Calculated properties

Compound	Space group	System	Functional	Remark	Result
tetragonal Pb4 Se2 Sn1 Te3	#107	(100) face, 4.4 Å film	HSE06	-	ionisation energy 5.1 eV
Al7P5As2	R3m	neutral Al vacancy (site 5 of 7), 56-atom cell, from the pure elements	PBEsol	-	defect formation enthalpy ΔHf 4.9 eV
monoclinic Ge2 Mg2 S1 Se2 Te3	#8	-	r²SCAN	-	ΔEf -0.4 eV atom⁻¹
YAlGe2O7	C2	neutral Ge vacancy, 33-atom cell, from the pure elements	LAK	doubtful: it includes the strain energy of another functional's geometry	defect formation enthalpy ΔHf 10.9 eV